amorphous mixed oxide of indium, gallium and zinc in the atomic proportions 2:1:3, In atom (bonded to 5 O; to 4 O without the defect; 2.52 Å from the defect) at interstitial H (charge -1; as a hydroxyl; nearest metals In at 2.5 Å, In at 2.5 Å, Zn at 2.9 Å, In at 2.9 Å and Zn at 3.0 Å) | HSE06 on r2SCAN geometries (remark: such values missed their lab check, which had only other elements; a learned potential made the glass; metals trap two of the electrons, and in HSE06 such forms are almost never as stable as charge +1; includes a lasting rearrangement of the glass) | ¹¹⁵In quadrupolar coupling constant C_Q -146 MHz
amorphous indium-gallium oxide (2:1 In:Ga), In atom (bonded to 6 O; 3.73 Å from the defect) at an O vacancy (charge +2; the missing O was bonded to 3 In; nearest metals In at 1.8 Å, In at 2.1 Å, In at 2.5 Å, In at 3.3 Å and Ga at 3.3 Å) | LAK on r2SCAN geometries (remark: such values missed their lab check, which had only other elements; a learned potential made the glass; includes a lasting rearrangement of the glass) | ¹¹⁵In quadrupolar coupling constant C_Q -221 MHz
amorphous mixed oxide of indium, gallium and zinc in the atomic proportions 3:2:1, In atom (with a share of the trapped electrons; neighbours O at 2.15, 2.25 and 2.32 Å; nearest metal Ga at 2.67 Å; 3.34 Å from the defect) at interstitial H (charge -1; as a hydroxyl; nearest metals Ga at 2.4 Å, Ga at 2.5 Å, In at 2.6 Å, In at 2.9 Å and Ga at 3.3 Å) | DFT-r2SCAN (remark: such values missed their lab check, which had only other elements; a learned potential made the glass; metals trap two of the electrons, and in HSE06 such forms are almost never as stable as charge +1) | ¹¹⁵In quadrupolar coupling constant C_Q -425 MHz | quadrupolar asymmetry parameter η_Q 0.46
amorphous indium-gallium oxide (1:5 In:Ga), In atom (neighbours O at 2.06, 2.08, 2.18, 2.18 and 2.23 Å; nearest metal Ga at 3.12 Å; 1.93 Å from the defect) at an O vacancy (charge +2; the missing O was bonded to 1 In and 2 Ga; nearest metals In at 1.9 Å, Ga at 2.0 Å, Ga at 2.6 Å, Ga at 2.7 Å and In at 3.3 Å) | HSE06 on r2SCAN geometries (remark: such values missed their lab check, which had only other elements; a learned potential made the glass; includes a lasting rearrangement of the glass; the sign means little, as η is near 1) | ¹¹⁵In quadrupolar coupling constant C_Q 223 MHz | quadrupolar asymmetry parameter η_Q 0.95
amorphous In-Zn oxide (In:Zn = 1:3), In atom (bonded to 5 O; to 6 O without the defect; 2.66 Å from the defect) at an O vacancy (charge 0; the missing O was bonded to 3 In and 1 Zn; nearest metals In at 1.8 Å, In at 2.0 Å, Zn at 2.5 Å, In at 2.7 Å and In at 3.5 Å) | HSE06 on r2SCAN geometries (remark: such values missed their lab check, which had only other elements; a learned potential made the glass; it may ionize in a larger cell) | ¹¹⁵In quadrupolar coupling constant C_Q 226 MHz
amorphous indium-gallium oxide (3:1 In:Ga), In atom (bonded to 6 O; 2.82 Å from the defect) at interstitial H (charge +1; as a hydroxyl; nearest metals In at 2.4 Å, In at 2.6 Å, In at 2.6 Å, In at 2.8 Å and In at 2.9 Å) | DFT-r2SCAN (remark: such values missed their lab check, which had only other elements; a learned potential made the glass) | ¹¹⁵In quadrupolar coupling constant C_Q -196 MHz | quadrupolar asymmetry parameter η_Q 0.50
a-InGaZnO₄ (low density, 4.75 g/cc), In atom (bonded to 5 O; 3.36 Å from the defect) at an O vacancy (charge +2; the missing O was bonded to 2 Ga and 2 Zn; nearest metals Ga at 1.7 Å, Zn at 2.1 Å, Ga at 2.5 Å, Zn at 2.7 Å and Ga at 3.1 Å) | DFT-r2SCAN (remark: such values missed their lab check, which had only other elements; a learned potential made the glass; includes a lasting rearrangement of the glass) | ¹¹⁵In quadrupolar coupling constant C_Q -416 MHz | quadrupolar asymmetry parameter η_Q 0.68
amorphous mixed oxide of indium, gallium and zinc in the atomic proportions 1:3:6, In atom (bonded to 5 O; 2.91 Å from the defect) at interstitial H (charge +1; as a hydroxyl; nearest metals Zn at 2.3 Å, Zn at 2.4 Å, Zn at 2.8 Å, Zn at 2.9 Å and In at 2.9 Å) | HSE06 on r2SCAN geometries (remark: such values missed their lab check, which had only other elements; a learned potential made the glass) | ¹¹⁵In quadrupolar coupling constant C_Q 122 MHz
amorphous mixed oxide of indium, gallium and zinc in the atomic proportions 2:1:2, In atom (bonded to 4 O at 2.04 to 2.10 Å), defect-free, quenched sample 5 | HSE06 on r2SCAN geometries (remark: such values missed their lab check, which had only other elements; a learned potential made the glass; the sign means little, as η is near 1) | ¹¹⁵In quadrupolar coupling constant C_Q -165 MHz
amorphous indium-zinc oxide (1:5 In:Zn), In atom (bonded to 5 O; 3.62 Å from the defect) at an O vacancy holding two H (charge 0; as two H on metals; the missing O was bonded to 4 Zn; nearest metals Zn at 1.9 Å, Zn at 1.9 Å, Zn at 2.3 Å, Zn at 2.4 Å and Zn at 3.1 Å) | HSE06 on r2SCAN geometries (remark: such values missed their lab check, which had only other elements; a learned potential made the glass) | ¹¹⁵In quadrupolar coupling constant C_Q 154 MHz
amorphous In2O3, In atom (bonded to 5 O; 2.52 Å from the defect) at an O vacancy with one H 2.6 Å away (charge -1; as H on metal; the missing O was bonded to 4 In; the metals nearest to the vacant site are In at 1.8 Å, In at 2.1 Å, In at 2.3 Å, In at 3.0 Å and In at 3.9 Å) | LAK on r2SCAN geometries (remark: such values missed their lab check, which had only other elements; a learned potential made the glass; it may ionize in a larger cell; metals trap two of the electrons, and in HSE06 such forms are almost never as stable as charge +1) | ¹¹⁵In quadrupolar coupling constant C_Q -183 MHz
amorphous indium-zinc oxide (1:2 In:Zn), In atom (with a share of the trapped electrons; neighbours O at 2.13, 2.14 and 2.16 Å; nearest metal Zn at 2.72 Å; 1.57 Å from the defect) at an O vacancy with one H 2.5 Å away (charge -1; as H on metal; the missing O was bonded to 1 In and 3 Zn; the metals nearest to the vacant site are In at 1.6 Å, Zn at 1.8 Å, Zn at 1.8 Å, Zn at 2.1 Å and In at 3.4 Å) | HSE06 on r2SCAN geometries (remark: such values missed their lab check, which had only other elements; a learned potential made the glass; it may ionize in a larger cell; metals trap two of the electrons, and in HSE06 such forms are almost never as stable as charge +1) | ¹¹⁵In quadrupolar coupling constant C_Q 173 MHz | quadrupolar asymmetry parameter η_Q 0.73